When rhombohedral CoCuSi4 (11-20) (space group R-3m) (5.8 Å thick) is calculated with DFT-PBEsol, the mean nearest-neighbour (NN) spacing is 2.323 Å, the film thickness (nucleus to nucleus) is 4.028 Å and the shortest interatomic contact is 2.261 Å.